crystal	symmetry	system	observed	functional	calculated band gap [eV]
Nb<sub>2</sub>Pt	#140	12 GPa	Nb2Pt (P42/mnm) at ambient pressure: band gap 0 eV (a metal, no gap)	DFT-HSE06	0.00
Be<sub>2</sub>S<sub>2</sub>Se<sub>3</sub>Zn<sub>3</sub>	#160	-	-	r²SCAN50	5.69
Br<sub>6</sub>MnSn	#148	-	-	DFT-r2SCAN	1.37
AlIn<sub>2</sub>MgSr<sub>2</sub>	#8	+0.75% uniaxial strain parallel to [010]	-	MS-PBEl	0.00
CaMg<sub>5</sub>Se<sub>6</sub>	#12	(100) in-plane biaxial strain of +1%, no out-of-plane cell relaxation	-	DFT-r2SCAN	2.74
MgLuNO	Pmc21	on the lattice of MgLaNO	-	BEEF-vdW	1.58
MoNb<sub>3</sub>Ti<sub>2</sub>	#38	-	-	DFT-HSE06	0.00
ilmenite-type MnO<sub>3</sub>Zn	-	-	-	DFT-r2SCAN	2.08
Cl<sub>2</sub>Fr<sub>2</sub>I<sub>3</sub>NbSe	#8	-	-	DFT-HSE06	1.80
AlCaGaSe<sub>4</sub>	#40	-	-	DFT-HSE06	3.28
AuBaGe<sub>2</sub>In	#107	-	-	HSEsol+SOC	0.00
Be<sub>2</sub>LiNaP<sub>2</sub>	#164	-	-	DFT (LDA)	1.42
CdHgSe<sub>3</sub>Zn	#25	-	-	DFT-HSE06	1.02
ScPo (scandium polonide)	#194	-	-	DFT-HSE06	0.00
Ba<sub>2</sub>Cd<sub>3</sub>O<sub>6</sub>Zn	#5	-	-	HISS+SOC	2.63
Ga<sub>2</sub>NbTi	#123	-	-	DFT-HSE06	0.00